First-principles data

[r²SCAN] NbRhSb [No. 216] (remark: doubtful): magnetic moment per atom = 0.33 μB/atom
[GGA-PBEsol] Ag9Au [No. 123]: lowest ω_opt(Γ) (< 0 if imaginary) = 31.92 cm⁻¹
[PET-OMAD-S (machine-learned potential)] CsKMgSe2 [No. 119]: cell volume per atom = 33.8 Å^3/atom
[r2SCAN+rVV10] vanadium dioxide [No. 194]: magnetic moment per atom = 0.28 μB/atom